Computed values

formula & symmetry & method & average volume per atom [Å³/atom] \\
\hline
CsLi$_{4}$AlAs$_{2}$S & Ibam & r2SCAN+rVV10 & 20.4 \\